Computed values

Dy2O3 (Ia-3), interstitial Mg by r²SCAN (remark: this charge state isn't settled) -> Bader charge of the Mg atom in charge state +2 1.71 e, Bader charge of the Mg atom in charge state -1 1.73 e
MgF2(110), top Mg atom (originally bonded to 5 F) carrying 1 PMe3, 1.58 nm² cell by r²SCAN+rVV10 -> Mg Bader charge 1.77 e, total Bader charge of the ligands 0.07 e, distance the Mg atom is displaced outwards 0.15 Å, shortest Mg-surface bond distance, d_min 2.00 Å, number of surface atoms still bonded to the Mg atom 5
wurtzite ZnO, Mg_i center by r²SCAN -> Bader charge of the Mg atom in charge state +2 1.74 e
h-BN (P63/mmc), Mg on B's site by r²SCAN+rVV10 -> Bader charge of the Mg atom in charge state +1 1.72 e, Bader charge of the Mg atom in charge state 0 1.71 e, Bader charge of the Mg atom in charge state -1 1.70 e
H-covered GaN(0001)-2×2 with N adatoms, neutral Mg atom on Ga's site, 1.05 nm² cell by r²SCAN+rVV10 (remark: the dopant has lost some of that site's bonds; the polar slab has an unscreened field) -> Bader charge of the Mg atom (in the top atomic layer (a site that bears an adatom)) 1.70 e
(10-14) MgCl2 surface, top Mg atom (originally bonded to 5 Cl) carrying 1 NMe2 (the surface has 1 Cl fewer), surface area of 1.56 nm² per cell by r²SCAN+rVV10 -> Mg Bader charge 1.73 e, total Bader charge of the ligands -0.83 e, distance the Mg atom is displaced outwards 0.14 Å, shortest Mg-surface bond distance, d_min 2.43 Å, number of surface atoms still bonded to the Mg atom 4
clean MgO(100), top Mg atom (originally bonded to 5 O) carrying 2 Cl and 2 NH3 (the surface has 2 H on its O atoms), surface area of 1.41 nm² per cell by r²SCAN+rVV10 (remark: a state may be metastable) -> Mg Bader charge 1.73 e, total Bader charge of the ligands -1.81 e, distance the Mg atom is displaced outwards 2.15 Å, shortest Mg-surface bond distance, d_min 1.97 Å, number of surface atoms still bonded to the Mg atom 1
ordered In0.125Al0.875N (Cm), Mg_i center, ordered alloy by r²SCAN -> Bader charge of the Mg atom in charge state +2 1.68 e